Simulation summary

transition-state theory on rev-vdW-DF2 on r2SCAN+rVV10 geometries gives one NH3 molecule in hydrogenated amorphous silicon, with 10% H (modelled as H12Si108) (remark: not checked against measurements; a learned potential made the glass; may hold only below about 10^-5 Pa; for the intact gas, which may also react with the glass; uncertain by an order of magnitude or more; a real film may be far more permeable; in some cells the gas only turns or shifts at the saddle, or the barrier is only a lower bound for its path, or a lower path may be missing, or the top is approximate, as no saddle converged, or what the saddle joins is unconfirmed, or another electronic state may be lower) a 5-cell median of log₁₀ permeability at 25 °C in the dilute limit, with permeability in mol·m/(m²·s·Pa) of -59.2.